Simulation summary

At the DD-PBE0 level, interstitial O in amorphous InGaZnO4 (cooling rate of 270 × 10¹² K/s) (at a site where it rests at charge 0 as a peroxide ion, with O bonded to Zn at 1.91 Å, Ga at 2.05 Å, and O bonded to Ga at 1.98 Å, Zn at 1.99 Å) (remark: a learned potential made the glass; not checked against measurements, and a related check on crystals missed; a single hole may be bound too weakly; one site in one model) shows an acceptor level (0/-) below Ec of 1.54 eV, a double acceptor level (-/2-) below Ec of 1.53 eV, an acceptor level (0/-) above Ev of 1.89 eV and a double acceptor level (-/2-) above Ev of 1.90 eV.